Calculated properties

When AlH3 adsorbed on Al-terminated γ-TiAl(110) is calculated with rev-vdW-DF2 (remark: this method missed its lab check), the energy of adsorption (negative = exothermic) is -2.02 eV and the formation energy referenced to solid aluminum and H₂ gas is -0.64 eV. We ran HSE06 on a nitrogen-on-aluminum antisite defect (NAl) in AlN (charge -3, spin 1/2, about C1 symmetry, nucleus: N with 1 N at 1.34 Å and 2 Al at 1.79 to 1.97 Å, part of the defect and with the most spin) and found that its spin-up minus spin-down p occupation in the atom's PAW sphere is 0.293 electrons.